Simulation summary

Compound	Case	Functional	Remark	ΔZPE‡ (separated reactants → TS) [eV]
bare silicon (111) surface, 2×2 adatom–rest-atom reconstruction	etch step COF2(g) → COF (on 1 Si) + F (on 1 Si) (COF2 breaking its C-F bond), simulation cell with a 1.54 nm² cross-section parallel to the surface	r²SCAN+rVV10	other bonds change too; the saddle covers only a later part of the step	-0.04